With PBE, we obtain for a substitutional gold atom in fcc rhodium (1 out of 27) (remark: doubtful: it includes the strain energy of another functional's geometry) a substitution energy of 0.7 eV.
With PBEsol, we obtain for sulfur at the selenium position (next to 3 Nb) in NbMoSe4 (P-6m2, No. 187) (1 out of 16) (remark: doubtful: it includes the strain energy of another functional's geometry) a substitution energy of -0.5 eV.
With PBE, we obtain for Bi substituting for Si in FeB-type TiSi (Pnma) (1 in 16) a substitution energy of 3.3 eV.
With MACE-MPA-0 (machine-learned potential), we obtain for Br substituting for Se (4-fold site) in Ba2Fe4S3Se3 (Amm2) (1 in 6) a substitution energy of 0.5 eV.